Computed values

compound; space group; case; theory; remark; formation energy E_f [eV]
MgSe2; Pnnm; neutral Mg vacancy, 24-atom cell, Se-rich; optB88-vdW; doubtful: it includes the strain energy of another functional's geometry; 1.52